[transition-state theory on r2SCAN+rVV10] clean Ge(001)-2x1, reaction SiH3Cl(g) → SiH2Cl* + H* (dissociative adsorption) at the two atoms of one dimer (bare Ge and bare Ge), in-plane supercell area 2.56 nm² (remark: this method missed its lab check on barriers): log10 of the rate of crossing the barrier in s⁻¹ (from the gas at 1 Torr, per free site, 300 °C) = 1.2, log10 of the rate of crossing the barrier in s⁻¹ (from the gas at 1 Torr, per free site, 400 °C) = 1.3, log10 of the rate of crossing the barrier in s⁻¹ (from the gas at 1 Torr, per free site, 500 °C) = 1.4, log10 of the rate constant of crossing the barrier in s⁻¹ (from the adsorbed state, 300 °C) = 8.8, log10 of the rate constant of crossing the barrier in s⁻¹ (from the adsorbed state, 400 °C) = 9.3, log10 of the rate constant of crossing the barrier in s⁻¹ (from the adsorbed state, 500 °C) = 9.7
[transition-state theory on r2SCAN+rVV10] clean bixbyite In2O3(111) surface, etch step CF4(g) → CF3 (on 1 O) + F (on 2 In) (CF4 breaking its C-F bond), A_cell = 1.78 nm² (remark: not checked against measurements): log10 of the rate of crossing the barrier in s⁻¹ (from the gas at 1 Torr, per free site, 25 °C) = -26.5, log10 of the rate of crossing the barrier in s⁻¹ (from the gas at 1 Torr, per free site, 250 °C) = -14.1, log10 of the rate of crossing the barrier in s⁻¹ (from the gas at 1 Torr, per free site, 600 °C) = -7.3, log10 of the rate constant of crossing the barrier in s⁻¹ (from the adsorbed state, 25 °C) = -21.6, log10 of the rate constant of crossing the barrier in s⁻¹ (from the adsorbed state, 250 °C) = -7.2, log10 of the rate constant of crossing the barrier in s⁻¹ (from the adsorbed state, 600 °C) = 0.5
[transition-state theory on rev-vdW-DF2//r2SCAN+rVV10] otherwise H-covered 4H-SiC(0001) with bilayer steps, reaction SiH3CH3(g) → SiH2CH3* + H* (dissociative adsorption; SiH2CH3 goes to the C atom and H to the Si atom) at an atom of a step's edge and a top atom bonded to it (bare C and bare Si), 2.62 nm² cell (remark: r2SCAN+rVV10 missed its lab check on barriers): log10 of the rate of crossing the barrier in s⁻¹ (from the gas at 1 Torr, per free site, 1100 °C) = 2.4, log10 of the rate of crossing the barrier in s⁻¹ (from the gas at 1 Torr, per free site, 1350 °C) = 2.3, log10 of the rate of crossing the barrier in s⁻¹ (from the gas at 1 Torr, per free site, 1600 °C) = 2.3, log10 of the rate constant of crossing the barrier in s⁻¹ (from the adsorbed state, 1100 °C) = 10.8, log10 of the rate constant of crossing the barrier in s⁻¹ (from the adsorbed state, 1350 °C) = 10.9, log10 of the rate constant of crossing the barrier in s⁻¹ (from the adsorbed state, 1600 °C) = 11.0
[transition-state theory on RPBE//r2SCAN+rVV10] hydroxylated anatase TiO2(001), with 4.7 terminal OH per nm², reaction O-H* + HfCl4 → O-HfCl3* + HCl (first ligand exchange), 1.28 nm² cell (remark: r2SCAN+rVV10 missed its lab check on barriers; a lower path may exist): log10 of the rate of crossing the barrier in s⁻¹ (from the gas at 1 Torr, per free site, 300 °C) = -7.0, log10 of the rate of crossing the barrier in s⁻¹ (from the gas at 1 Torr, per free site, 400 °C) = -6.0
[transition-state theory on rev-vdW-DF2//r2SCAN+rVV10] H-covered 2×2 InP(001) surface, reaction Ga(CH3)3(g) + H* → Ga(CH3)2* + CH4(g) (exchange with a surface group; the molecule's C atom bonds to the surface group's H atom, and the rest of the molecule stays on the surface) at a surface P atom, 1 H/dimer, cell area 1.39 nm² (remark: not checked against measurements): log10 of the rate of crossing the barrier in s⁻¹ (from the gas at 1 Torr, per free site, 400 °C) = -0.5, log10 of the rate of crossing the barrier in s⁻¹ (from the gas at 1 Torr, per free site, 550 °C) = -0.3, log10 of the rate of crossing the barrier in s⁻¹ (from the gas at 1 Torr, per free site, 700 °C) = -0.1, log10 of the rate constant of crossing the barrier in s⁻¹ (from the adsorbed state, 400 °C) = 6.2, log10 of the rate constant of crossing the barrier in s⁻¹ (from the adsorbed state, 550 °C) = 7.4, log10 of the rate constant of crossing the barrier in s⁻¹ (from the adsorbed state, 700 °C) = 8.2
[transition-state theory on rev-vdW-DF2//r2SCAN+rVV10] α-cristobalite SiO2(101) with single silanols (one OH per surface Si) at 4.9 per nm², reaction O-Si(nPr)(OMe)2* + H2O → O-Si(OH)(OMe)2* + C3H8 (co-reactant's ligand exchange; following O-H* + Si(nPr)(OMe)3 → O-Si(nPr)(OMe)2* + MeOH; the grafted Si is bonded to one O of the surface), in-plane supercell area 1.63 nm² (remark: r2SCAN+rVV10 missed its lab check on barriers; a higher saddle may lie on the way): log10 of the rate of crossing the barrier in s⁻¹ (from the gas at 1 Torr, per free site, 100 °C) = -20.5, log10 of the rate of crossing the barrier in s⁻¹ (from the gas at 1 Torr, per free site, 200 °C) = -15.8, log10 of the rate of crossing the barrier in s⁻¹ (from the gas at 1 Torr, per free site, 300 °C) = -12.7, log10 of the rate of crossing the barrier in s⁻¹ (from the gas at 1 Torr, per free site, 400 °C) = -10.5, log10 of the rate constant of crossing the barrier in s⁻¹ (from the adsorbed state, 100 °C) = -16.6, log10 of the rate constant of crossing the barrier in s⁻¹ (from the adsorbed state, 200 °C) = -10.5
[transition-state theory on RPBE//r2SCAN+rVV10] silicon (100) surface in the 2×1 reconstruction with one hydrogen atom at each end of every dimer, etch step (*Si)SiBr3 + HBr(g) → *SiH + SiBr4(g) (HBr breaking the last Si-Si back bond; once the site has reacted with 2 HBr), A_cell = 1.18 nm² (remark: r2SCAN+rVV10 missed its lab check on barriers; a lower path may exist): log10 of the rate of crossing the barrier in s⁻¹ (from the gas at 1 Torr, per free site, 25 °C) = -33.5, log10 of the rate of crossing the barrier in s⁻¹ (from the gas at 1 Torr, per free site, 250 °C) = -17.9, log10 of the rate of crossing the barrier in s⁻¹ (from the gas at 1 Torr, per free site, 600 °C) = -9.5
[transition-state theory on RPBE//r2SCAN+rVV10] clean GaAs (110), reaction SiH4(g) → SiH3* + H* (dissociative adsorption; SiH3 goes to the As atom and H to the Ga atom) at two top atoms that surface each other across a trough (bare Ga and bare As), in-plane supercell area 1.35 nm² (remark: r2SCAN+rVV10 missed its lab check on barriers): log10 of the rate of crossing the barrier in s⁻¹ (from the gas at 1 Torr, per free site, 400 °C) = -6.0, log10 of the rate of crossing the barrier in s⁻¹ (from the gas at 1 Torr, per free site, 550 °C) = -4.5, log10 of the rate of crossing the barrier in s⁻¹ (from the gas at 1 Torr, per free site, 700 °C) = -3.5